| compound | case | functional | remark | result |
|---|---|---|---|---|
| clean amorphous HfO₂ | tetrakis(dimethylamido)hafnium adsorbed on a full inhibitor layer of (dimethylamino)trimethylsilane (bound by SiMe3(NMe2) → SiC3H9* + C2H6N*; 0.8 per nm²), slab cell with a surface area of 1.19 nm² | transition-state theory on HSE06-D3(BJ)//r2SCAN+rVV10 | not checked against measurements; one patch of a glass that a learned potential made; with estimated vibrations | activation energy for molecular desorption from the Arrhenius equation at 250 °C 2.00 eV; log10(k_des/s⁻¹) for molecular desorption at 150 °C 1.8; log10(k_des/s⁻¹) for molecular desorption at 250 °C 6.4; log10(k_des/s⁻¹) for molecular desorption at 350 °C 9.5 |
| a-SiO₂ with a surface OH coverage of 4.1 per nm² | reaction O-[C3H9Si]* + Ru(acac)3 → O-Ru(acac)2* + [C3H9Si]acac (Ru(acac)3 = tris(acetylacetonato)ruthenium) at a full inhibitor layer of (dimethylamino)trimethylsilane (bound by SiMe3(NMe2) + H* → SiC3H9* + C2H7N; 2.8 per nm²), less one molecule per cell,, 1.45 nm² surface unit cell, gas-phase pressure of 10 Pa | transition-state theory on optB88-vdW//r2SCAN+rVV10 | not checked against measurements; a higher saddle may lie on the way; crowded by its periodic images; one patch of a glass that a learned potential made; the slab has a lower form; with estimated vibrations | log10 of the net rate per site in s⁻¹ at 150 °C, for this reaction in the absence of competing ones -30.4; log10 of the net rate per site in s⁻¹ at 250 °C, for this reaction in the absence of competing ones -25.5; log10 of the net rate per site in s⁻¹ at 350 °C, for this reaction in the absence of competing ones -22.1 |
| bare Ru(0001) | bis(cyclopentadienyl)dimethylhafnium adsorbed on a full inhibitor layer of butanal (bound by butanal → C4H7O* + ½ H2; 3.8 per nm²), 1.57 nm² cell | transition-state theory on optB88-vdW//r2SCAN+rVV10 | not checked against measurements; with estimated vibrations | activation energy for molecular desorption from the Arrhenius equation at 250 °C 0.75 eV; log10(k_des/s⁻¹) for molecular desorption at 150 °C 8.8; log10(k_des/s⁻¹) for molecular desorption at 250 °C 10.6; log10(k_des/s⁻¹) for molecular desorption at 350 °C 11.7 |
| bare W(110) surface | reaction HfCl4 → HfCl3* + Cl* at a full inhibitor layer of (3-aminopropyl)triethoxysilane (bound by APTES → SiC7H18NO2* + C2H5O*; 1.3 per nm²), less one molecule per cell,, 1.48 nm² surface unit cell, gas-phase pressure of 10 Pa | transition-state theory on optB88-vdW//r2SCAN+rVV10 | not checked against measurements; with estimated vibrations | Arrhenius E_a of the reaction from the adsorbed state at 250 °C 0.24 eV; log10(k/s⁻¹) from the adsorbed state at 250 °C 10.8; common logarithm of the rate coefficient for the reverse process (per second) at 250 °C 12.3; log10 of the gross forward rate per site in s⁻¹ at 250 °C, not corrected for the reverse reaction 4.1 |
| pristine (100) surface of TiN | MoCl5 adsorbed on a full inhibitor layer of acetone (bound by acetone → C3H5O* + ½ H2; 3.4 per nm²), slab cell with a surface area of 1.78 nm² | r2SCAN+rVV10 | - | nearest-neighbor distance from the molecule's Mo to inhibitor C 2.37 Å; d(Cl_ads–Ti_surf), shortest 2.44 Å; z(Mo, precursor) − z(top heavy atom, undisturbed layer) 0.6 Å; adsorbate net charge from Bader analysis -1.34 e |
| half-monolayer Cl adsorbed in the fourfold hollows of Cu(100) (c(2×2) overlayer) | reaction Ru(tmm)(CO)3 → Ru(tmm)(CO)2* + CO* (and then CO leaves to the gas; Ru(tmm)(CO)3 = tricarbonyl(trimethylenemethane)ruthenium), 1.01 nm² surface unit cell, gas-phase pressure of 10 Pa | transition-state theory on r2SCAN+rVV10 | this method missed its lab check on sticking probabilities; a higher saddle may lie on the way; an upper limit | log10 of the net rate per site in s⁻¹ at 150 °C, for this reaction in the absence of competing ones -21.0; log10 of the net rate per site in s⁻¹ at 250 °C, for this reaction in the absence of competing ones -17.0; log10 of the net rate per site in s⁻¹ at 350 °C, for this reaction in the absence of competing ones -14.2; log10 of the net rate per site in s⁻¹ at 450 °C, for this reaction in the absence of competing ones -12.2 |